Q: What does PBE+U give for monoclinic Ca4EuNi5 in P21/m, monoclinic?
A: The net magnetization is 0.70 Bohr magnetons per atom.

Q: What does LDA give for LiFeNbO4 in Imma (+2.4% uniaxial strain along [100])?
A: The net magnetization is 0.57 Bohr magnetons per atom.

Task: estimate the vdW-DF-cx result for tetragonal RbCuMnS2 in I-4m2, tetragonal.
Answer: net magnetization 0.00 Bohr magnetons per atom

Task: estimate the GGA-PBE result for cubic MnLi in Pm-3m, cubic (remark: not the ground state).
Answer: net magnetization 1.84 Bohr magnetons per atom